Calculated properties

We ran DFT (PBEsol) on Ag₂CdGeS₄ (I4̄, tetragonal) (under biaxial strain of +0.75% in the (001) plane) and found that its volume per atom is 22.4 Å³ per atom.
We ran rVV10 on ordered Sn₀.₅Ge₀.₅As (Cm, monoclinic) and found that its G_VRH is 21.73 GPa, its VRH Young's modulus is 54.08 GPa, its highest Γ-point phonon frequency of the simulation cell is 248.0 cm^-1, its formation energy referenced to the C2/m phases of GeAs and SnAs is 12.79 meV atom⁻¹ and its VRH Poisson's ratio is 0.244.
When ordered SnPbSTe₀.₅Se₀.₅ (Pm, monoclinic) (-1.2% strain applied along the [100] axis) is calculated with rVV10, the volume per atom is 29.9 Å³ per atom.
When ordered CdS₀.₅Se₀.₅ (I4₁/amd, tetragonal) is calculated with HSE06 hybrid DFT, the theoretical band gap is 0.65 eV.
When Sr₂N₂Cl (C2/c, monoclinic) (biaxially strained by -3% in the (001) plane, cell otherwise fixed) is calculated with HISS, the DOS within ~0.2 eV of E_F is 0.106 states/eV per atom, the ΔE vs. the undeformed cell is 13.31 meV atom⁻¹ and the avg. in-plane stress (+ = tension) is -4.066 GPa.
We ran HSE06 hybrid DFT on ScGe₂InSe₅ (P3m1, trigonal) (remark: doubtful: it includes the strain energy of another functional's geometry) and found that its formation enthalpy is -0.73 eV per atom.
We ran DFT (PBEsol) on LaAl2Sb (P4/mmm) and found that its K_0 is 66 GPa.
We ran r2SCAN meta-GGA on NaAlAsH (P6₃mc, hexagonal) (remark: without LO-TO splitting) and found that its highest-frequency Γ mode without LO–TO splitting is 1675 cm^-1.
When KAsS₂ (P3̄m1, trigonal) is calculated with r2SCAN meta-GGA (remark: without LO-TO splitting), the highest-frequency Γ mode without LO–TO splitting is 279 cm^-1.
When La₄O₄TeS (Cmmm, orthorhombic) is calculated with PET-MAD-S 1.6 (machine-learned potential), the volume per atom is 21.0 Å³ per atom.
We ran DFT (PBEsol) on Cu₂FeSiS₄ (I4̄2m, tetragonal) (remark: not the ground state; without LO-TO splitting) and found that its highest-frequency Γ mode without LO–TO splitting is 474 cm^-1.
When LaScGa2 (Fm-3m) is calculated with DFT (PBEsol), the electron-phonon resistivity at 300 K is 26.2 micro-ohm cm.